Compound  Symmetry  Case  Theory  Remark  Surface energy per unit area [J/m^2]
Mg2BiN  R-3m  (11-20) surface, 6.6 Å film  PET-MAD-S 1.6 (machine-learned potential)  -  1.12
tetragonal Au5YLa4  P4/mmm  (101) surface, film 14.4 angstroms in thickness  r²SCAN+SOC  doubtful: it includes the strain energy of another functional's geometry  1.07
tetragonal SnTi3  I4/mmm  (100) surface, film 8.0 angstroms in thickness  HSE06  doubtful: it includes the strain energy of another functional's geometry  1.77
orthorhombic Sn2GaAu2  Cmc21  (010) surface, film 13.0 angstroms in thickness  LDA  doubtful: it includes the strain energy of another functional's geometry  0.60
UCoGe  Pnma  (010) surface, 6.5 Å film  rVV10  doubtful: it includes the strain energy of another functional's geometry  1.53
tetragonal La2AsSb  P4/mmm  (110) surface, film 9.4 angstroms in thickness  PBEsol  -  0.58
monoclinic GaIn2BiS6  P21/m  (010) surface, film 5.7 angstroms in thickness  r2SCAN  -  0.51
tetragonal ZnRuBaP  P4/nmm  (100) surface, film 4.0 angstroms in thickness  PET-OMAD-S (machine-learned potential)  -  0.98
beta-cristobalite-type germanium dioxide  I-42d  (110) surface, film 7.2 angstroms in thickness  r2SCAN  -  1.61
orthorhombic GaInSb2  Pmn21  (010) surface, film 18.0 angstroms in thickness  PET-MAD-S 1.6 (machine-learned potential)  -  0.49
Pb3CdS4  Imm2  (100) surface, 4.1 Å film  PET-MAD-S 1.6 (machine-learned potential)  -  0.21
tetragonal Sn4SbAs2  I-42m  (101) surface, film 5.2 angstroms in thickness  PBEsol  -  0.50
Zr2InAl  I-4m2  (100) surface, 4.1 Å film  HSE12s  doubtful: it includes the strain energy of another functional's geometry  1.66
tetragonal SnSr2Sb2  P4/mbm  (100) surface, film 4.1 angstroms in thickness  HSEsol+SOC  doubtful: it includes the strain energy of another functional's geometry  0.62
CuSn2  Pnma  (001) surface, 5.9 Å film  SG4  doubtful: it includes the strain energy of another functional's geometry  0.51
ZrGe  Cmcm  (010) surface, 15.1 Å film  PBEsol  -  1.65